Simulation summary

Formula; Symmetry; System; Method; Remark; Result
Al on N's site in a stack of amorphous HfO2 and amorphous SiO2 between TiN(001) electrodes with 1.7 more O per nm²; -; 2.3 Å from the electrode's outer plane at interface 1 (with the amorphous HfO2), at a site bonded to 5 Ti, 8.6×10¹³ per cm²; DFT-r2SCAN; "one site in one model; the defect moves or rebonds away from this site; includes another atom's leaving its site; includes a wider rearrangement of the stack; not checked against measurements"; formation energy at the electrode's Fermi level (against fcc Al and N2 molecules) 3.78 eV
In-Ga-Zn oxide (amorphous, 2:1:2 metal atomic ratio); -; "O atom (neighbours Ga at 1.85 Å (which has 4 O), Ga at 1.87 Å (4 O), Zn at 2.09 Å (3 O); 3.16 Å from the defect) at an O vacancy (charge 0; the missing O was bonded to 1 In, 1 Ga and 2 Zn; nearest metals Zn at 1.6 Å, Ga at 1.8 Å, Zn at 1.8 Å, In at 2.9 Å and Zn at 3.4 Å), broadened by 1 eV, energy scale aligned to the experimental peak of ZnO"; r2SCAN with a full core hole; "not checked against measurements; a learned potential made the glass"; "X-ray absorption cross-section σ at O K-edge peak 1 of 4 0.97 Mb; absolute height of the 2nd of 4 peaks in the oxygen K-edge absorption spectrum 1.08 Mb; oxygen K-edge X-ray absorption cross section at peak 3 of 4 0.97 Mb; O K-edge absorption cross section at the 4th of 4 peaks 0.40 Mb"
pristine anatase TiO2(101); -; "surface Ti atom (bonded to 5 O, and to O of the adsorbate; 0.7 Å below the adsorbate-free surface's top heavy atom; one of 2 alike) beside reacted hexafluoroacetylacetone (enol) (split into C5HF6O2 (on Ti) and H (on O)), coverage = 0.86/nm2"; HSE06 ΔSCF on r2SCAN+rVV10 geometries; "its lab check passed, but had no case like this; its calibration, in a metal, may not carry over; other products may be lower; less sure, as electrons probably drifted into a level that the hole pulls down; less sure for a transition metal in a compound"; Ti 2p3/2 core-electron binding energy (CEBE) from the adsorbate-free substrate's vacuum level on a scale anchored to one measured line 463.67 eV
beta-Si3N4; P63/m; Al on Si's site next to interstitial H, charge 0, C1 symmetry, local vibrational mode: the 4th highest of 5, mostly of atoms other than the defect's H, in a phonon gap; DFT-r2SCAN; -; "fractional contribution to the kinetic energy of the mode from one nitrogen atom located 1.06 Å from the defect hydrogen 0.63; fractional contribution of a nearby silicon atom to the kinetic energy of the mode (greater of 2 such contributions) 0.09; fraction of the mode's kinetic energy on a nearby Si atom (smaller contribution of 2 such atoms) 0.09; kinetic energy distribution (KED) fraction for the H atom in the defect 0.03"
one Ta atom on suspended single-layer 1H-MoS2 with one O substituting for S on the upper side; -; -; rev-vdW-DF2 on r2SCAN+rVV10 geometries; "the same calculation in r2SCAN+rVV10 missed its lab check; a lower state that displaces an atom of the sheet isn't counted"; "binding energy at the most stable site, relative to the free atom (positive = bound) 4.86 eV; most favourable site energy, adatom on the perfect sheet taken as zero -1.69 eV"
dissociation of adsorbed MoF4 into MoF3* and F* on Si-terminated Mo5Si3(110); -; -; optB88-vdW//rev-vdW-DF2; this method puts whole depositions too far uphill; Δ_rE for separately adsorbed species -0.73 eV
gaseous InCl(OiPr); -; name: chloro(isopropoxo)indium; binary-encounter-Bethe (BEB) theory on Hartree-Fock orbitals with an ωB97M-V threshold; not checked against measurements; "k_ion (Maxwellian electrons, k_BT = 2 eV) 3.6e-16 m³/s; k_ion (Maxwellian electrons, k_BT = 3 eV) 2.9e-15 m³/s; k_ion (Maxwellian electrons, k_BT = 5 eV) 1.9e-14 m³/s; k_ion (Maxwellian electrons, k_BT = 10 eV) 1e-13 m³/s"
Cl-covered Si(001)-2×1, strained by −3.0% in its plane; -; "reaction SiH4(g) + Cl* → H* + SiH3Cl(g) (exchange with a surface group; the two bonds swap partners) at a surface Si atom, 2.22 nm² cell"; rev-vdW-DF2//r2SCAN+rVV10; "not checked against measurements; includes a rearrangement after desorption"; energetic span of the reaction path, desorption included (largest rise from any state to a later one) 1.59 eV
a shorted capacitor of polar (Pca21) Hf0.5Zr0.5O2 (001) between W(110) electrodes; -; 8 cation planes thick, ordered alloy, bcc W strained to fit the film, abrupt single-domain model, polarization counted from cubic fluorite, with Al in place of all the outermost cations and 1/2 O removed for each outermost cation at its top interface, polarized toward the top interface; RPBE on r2SCAN+rVV10 geometries; not checked against measurements; electric field across the film thickness (negative when opposing the polarisation) -0.5 MV/cm
Sc_i in amorphous SiO2; -; ensemble mean over amorphous models, lowest-energy site in each; PBEsol on r2SCAN geometries; "not checked against measurements; a learned potential made the glass"; "(3+/+) defect level above the top of the valence band 1.62 eV; (+/0) defect level above the top of the valence band 4.28 eV"
Gd-substituted rutile TiO2 (8-f.u. supercell, 2 Gd_Ti, 1 oxygen vacancy); -; most stable configuration found, cell and ions fully relaxed, C2 symmetry, ideal rutile axes (a ≤ b); r2SCAN+rVV10; "not checked against measurements; undoped rutile TiO2 comes out much too soft; includes local shifts around the defects"; "avg. Ti polar shift ∥ a 0.085 Å; average polar shift of Ti in the b direction 0.085 Å; average polar displacement of Ti along c 0.000 Å; ionic polarization P_ion (nominal charges) 9.9 μC/cm2"
tungsten disilicide; I4/mmm; silicon vacancy diffusion, host-atom diffusion; DFT-r2SCAN; "not checked against measurements; activation energies built on it missed their lab check"; "in-plane migration barrier, (001) plane 0.67 eV; upper-bound activation energy for migration in three dimensions 1.32 eV"